[HSE06] monoclinic BiRb3Se6Y2 [C2/m]: theoretical Eg (direct) = 3.56 eV, theoretical band gap with SOC = 2.67 eV, theoretical smallest direct gap including spin–orbit coupling (SOC) = 2.69 eV
[HSE06] orthorhombic F3Fe2O [Amm2]: theoretical Eg (direct) = 3.18 eV
[r2SCAN+U+rVV10] rhombohedral Cl9Cs3Mn2Zn [R3m]: theoretical Eg (direct) = 3.74 eV
[HSE06] monoclinic PbUSiO6·H2O [P2_1/c]: theoretical Eg (direct) = 3.58 eV, theoretical band gap with SOC = 3.39 eV, theoretical smallest direct gap including spin–orbit coupling (SOC) = 3.39 eV
[HSE06] trigonal Cl6CsYZn [P312]: theoretical Eg (direct) = 5.85 eV, theoretical band gap with SOC = 5.82 eV
[HSE06] tetragonal BaEu2O5Pt [P-4b2]: theoretical Eg (direct) = 1.67 eV
[HSE06] SrPr2Al2O7 [I4/mmm] (remark: 4f levels left out): theoretical Eg (direct) = 4.96 eV
[HSE06] monoclinic GaO4Rh [P2_1/c]: theoretical Eg (direct) = 0.99 eV
[HSE06] KTlCdBr6 [P312]: theoretical Eg (direct) = 2.68 eV, theoretical band gap with SOC = 2.46 eV, theoretical smallest direct gap including spin–orbit coupling (SOC) = 2.53 eV
[r2SCAN+U] triclinic Cd2Co3O8 [P-1]: theoretical Eg (direct) = 1.37 eV
[r2SCAN] Ba3CaBi2O9 [Immm]: theoretical Eg (direct) = 1.02 eV, theoretical band gap with SOC = 1.06 eV
[HSE06] monoclinic Br4Y [C2/m]: theoretical Eg (direct) = 3.37 eV, theoretical band gap with SOC = 3.25 eV
[r2SCAN] Ca2LaBiO6 [P21/c]: theoretical Eg (direct) = 2.91 eV, theoretical band gap with SOC = 2.57 eV
[HSE06] triclinic C14H12Cl2O2 [P-1]: theoretical Eg (direct) = 3.18 eV, theoretical band gap with SOC = 2.69 eV
[HSE06] orthorhombic BaGa2O3S [Imm2]: theoretical Eg (direct) = 4.38 eV, theoretical band gap with SOC = 4.38 eV
[HSE06] CsCuBrCl [Cmcm]: theoretical Eg (direct) = 3.37 eV, theoretical band gap with SOC = 3.36 eV
[HSE06] trigonal CsF6NaPb [P312]: theoretical Eg (direct) = 5.80 eV, theoretical band gap with SOC = 5.74 eV, theoretical smallest direct gap including spin–orbit coupling (SOC) = 5.77 eV
[r2SCAN] monoclinic AsCaCsO4 [P2_1/m]: theoretical Eg (direct) = 4.73 eV
[r2SCAN+rVV10] monoclinic C22H28F2O9 [C2]: theoretical Eg (direct) = 4.09 eV
[HSE06] monoclinic K3NpTe6Y2 [C2/m]: theoretical Eg (direct) = 2.20 eV
[r2SCAN] RhGeS [P21]: theoretical Eg (direct) = 0.75 eV
[HSE06] monoclinic BBiSe4Sr [C2/m]: theoretical Eg (direct) = 1.93 eV, theoretical band gap with SOC = 1.45 eV, theoretical smallest direct gap including spin–orbit coupling (SOC) = 1.71 eV
[r2SCAN+rVV10] monoclinic K3NaNp2Se6 [C2/m]: theoretical Eg (direct) = 1.18 eV, theoretical band gap with SOC = 0.99 eV
[HSE06] orthorhombic FO2Sb [Pnna]: theoretical Eg (direct) = 3.69 eV, theoretical band gap with SOC = 3.53 eV, theoretical smallest direct gap including spin–orbit coupling (SOC) = 3.70 eV
[HSE06] orthorhombic Eu2NiO5Ra [Immm]: theoretical Eg (direct) = 2.59 eV
[r2SCAN] rhombohedral Li2MoNpO6 [R3]: theoretical Eg (direct) = 0.93 eV, theoretical band gap with SOC = 0.80 eV
[HSE06] tetragonal CuNa2Se4Sn [I-4]: theoretical Eg (direct) = 1.52 eV, theoretical band gap with SOC = 0.93 eV
[r2SCAN] Rb3Mg2H7 [I4/mmm]: theoretical Eg (direct) = 4.19 eV
[HSE06] orthorhombic MgO6Pt2Rh [Cmmm]: theoretical Eg (direct) = 1.19 eV
[HSE06] cubic AlCl6NaRb2 [Fm-3m]: theoretical Eg (direct) = 5.71 eV, theoretical band gap with SOC = 5.69 eV
[HSE06] tetragonal O9Rb2V4 [P4_2/m]: theoretical Eg (direct) = 3.80 eV
[HSE06] orthorhombic CsCuO2 [Cmcm]: theoretical Eg (direct) = 3.29 eV, theoretical band gap with SOC = 3.02 eV